formula & symmetry & case & functional & remark & γ$_{surf}$ [J/m^2] \\
\hline
BaAg4Te3 & Cmcm & (100) surface & r²SCAN+rVV10 & perhaps lowered by a distortion & 0.32 \\
(010)-oriented CoPd$_5$ surface & Cmmm & - & r2SCAN meta-GGA & - & 1.64 \\
(11-1)-oriented Ba$_2$SrWO$_6$ surface & C2/m & - & r2SCAN meta-GGA & - & 0.88 \\
(211)-oriented CuGaSnS$_4$ surface & I-4 & - & r2SCAN meta-GGA & may be polar & 0.59 \\
(021)-oriented Bi$_2$MgO$_5$ surface & Pbca & - & r2SCAN meta-GGA & - & 0.83 \\
(010)-oriented CdZn$_2$O$_3$ surface & Cmc2$_1$ & - & r2SCAN meta-GGA & - & 1.03 \\
Zr3AlO & Cmcm & (001) surface & r2SCAN meta-GGA & - & 1.91 \\
(01-11)-oriented Sr$_2$SF$_2$ surface & P-3m1 & - & r2SCAN meta-GGA & - & 0.42 \\
(01-13)-oriented Mn$_4$Fe$_2$Ga$_3$ surface & P-3m1 & - & r2SCAN meta-GGA & - & 1.46 \\
HfZrTi2As2 & I4mm & (110) surface & r2SCAN meta-GGA & - & 1.84 \\
(201)-oriented Sr$_2$Au$_5$Zn$_5$ surface & Cmmm & - & r2SCAN meta-GGA & - & 0.88 \\
(210)-oriented ZrCu$_4$Ag surface & F-43m & - & GGA-PBEsol & - & 2.03 \\
(331)-oriented MgAg$_2$In surface & Fm-3m & - & r2SCAN meta-GGA & - & 0.86 \\
(11-21)-oriented TmMg$_3$Au$_2$ surface & P-62m & - & r2SCAN meta-GGA & - & 1.10 \\
(001)-oriented Ca$_3$RhGa$_3$ surface & Imm2 & - & r2SCAN meta-GGA & - & 0.48 \\
(001)-oriented Cr$_3$AlB$_4$ surface & Pmmm & - & r2SCAN meta-GGA & - & 2.30 \\
(100)-oriented SbAs$_3$Te$_6$ surface & Cm & - & r²SCAN+rVV10 & - & 0.21 \\
(013)-oriented Li$_3$Cd$_2$In$_3$ surface & Immm & - & r²SCAN+rVV10 & - & 0.74 \\
(110)-oriented Bi$_2$Cu(SeO$_3$)$_4$ surface & P2$_1$/c & - & r2SCAN meta-GGA & may be polar & 0.40 \\
Ti3ZnB4(001) & No. 47 & - & r2SCAN meta-GGA & - & 2.10 \\
(201)-oriented Fe$_5$Pt surface & Cmmm & - & r2SCAN meta-GGA & - & 2.49 \\
Ho4GeSi3 & Pmm2 & (110) surface & r2SCAN meta-GGA & - & 1.21 \\
(11-23)-oriented Nb$_2$CuAl$_3$ surface & R-3m & - & r2SCAN meta-GGA & - & 2.31 \\
Ti4Al5 & I4/mmm & (301) surface & r2SCAN meta-GGA & - & 1.73 \\